DFT results

* CdHgTe₂ (space group R3m, no. 160): r2SCAN+rVV10 magnetic moment 0.00 μB/atom
* Au₂KAsP₂ (space group C2/c, no. 15): r2SCAN+rVV10 bulk modulus 49 GPa
* V4Cr2C3H3 (space group C2/m), no spin: r2SCAN meta-GGA volume 8.0 Å³/atom
* Sc3GaC (space group Pm-3m): r2SCAN meta-GGA shear modulus 94 GPa, Young's modulus 218 GPa
* GaLiGe (space group P6₃mc, no. 186): r2SCAN meta-GGA density 4.85 g/cm³, energy above competing phases 9 meV/atom, cohesive energy 3.08 eV/atom, states at Fermi level 0.01 per eV per atom [expt.: density = 4.84 g/cm³ (hexagonal, from lattice constants)]
* Hg₁₅Ni₂O₃ (space group C2/m, no. 12): r2SCAN meta-GGA density 12.56 g/cm³, cohesive energy 1.47 eV/atom, states at Fermi level 0.35 per eV per atom
* Ga₂Ca₂O₅ (space group Ima2, no. 46): r2SCAN meta-GGA volume 12.1 Å³/atom
* Li3VO4 (space group Pmn21): r2SCAN+rVV10 density 2.73 g/cm³, energy above competing phases -151 meV/atom, cohesive energy 5.22 eV/atom
* PbCaSr (space group Pnma, no. 62): r2SCAN meta-GGA density 5.19 g/cm³, energy above competing phases -33 meV/atom, cohesive energy 2.99 eV/atom
* RbFeMo2O8 (space group P-3): r2SCAN+U magnetic moment 0.00 μB/atom
* Bi₂Au₃K₂Cs (space group R-3m, no. 166): GGA-PBE density 7.30 g/cm³, cohesive energy 2.48 eV/atom
* Tc₂AcKO₆ (space group Fm-3m, no. 225): r2SCAN+rVV10 theoretical least direct gap 1.60 eV
* IrCuBa₂O₆ (space group I4/m, no. 87): r2SCAN meta-GGA volume 13.3 Å³/atom
* CaHBO₃ (space group P2₁, no. 4): HSE06 hybrid DFT theoretical band gap 6.40 eV
* Cs₃N₃Te (space group Cm, no. 8): an optimally tuned hybrid with spin-orbit coupling theoretical band gap 3.79 eV
* Sc₂LiKSe₄ (space group R-3m, no. 166): r2SCAN+rVV10 (remark: the crystal is unstable) energy to give off solid Se 2.85 eV per Se atom